At the r2SCAN with semicore states level, an O atom (bonded to 1 In and 2 Zn at 1.90 to 2.05 Å) in a-InGaZnO₄ (low density, 5.24 g/cc) (defect-free, quenched sample 7) (remark: such values missed their lab check; a learned potential made the glass) shows a quadrupole coupling C_Q of ¹⁷O of 5.35 MHz.